| formula | system | theory | remark | ¹⁷O quadrupole coupling C_Q (eQV_zz/h) [MHz] |
|---|---|---|---|---|
| amorphous InGaZnO4 quenched at 3 K/ps | O atom (bonded to 2 In and 2 Zn at 2.02 to 2.19 Å), quenched structure 2, no defects | LAK on r2SCAN geometries | such values missed their lab check; a learned potential made the glass | -2.69 |